The (010) surface plane of orthorhombic CaCdS$_2$O$_8$ [No. 38] (10.4 Å film) was studied in GGA-PBEsol, where its mean distance to the nearest neighbour equals 1.623 Å, its distance between the film's outermost nuclei equals 9.300 Å and its shortest distance between two atoms equals 1.464 Å.